Computed values

When SnO5S [Pnma] is calculated with hybrid DFT (HSE06), the formation energy from the elements is -1.4 eV atom⁻¹.

When Lu2SiO5 [P21/c] is calculated with DFT (r2SCAN), the formation energy from the elements is -3.6 eV atom⁻¹.

When Lu2SiI2 [R-3m] is calculated with DFT (r2SCAN), the formation energy from the elements is -1.2 eV atom⁻¹.

When SiAsSe [P-1] is calculated with r²SCAN+rVV10, the formation energy from the elements is -0.2 eV atom⁻¹.